Calculated properties

Ga substituting for Ti (site 1 of 2) in LaTi2TaO8 (space group I-4m2) (1 in 6) was studied in PBE, where its largest spin moment on one atom equals 0.084 μB.
Within RPBE+U, the (001) monoclinic MnKS2 surface (space group C2/c) (7.3 Å film) is found to have a largest spin moment on one atom of 4.073 μB.
Vanadium at the tungsten position in a sheet of WS2 (8.33% V) was studied in HSE06, where its largest spin moment on one atom equals 0.327 μB.
Within PBE, rhombohedral Ti2NiMnO6 (space group R3) is found to have a largest spin moment on one atom of 3.775 μB.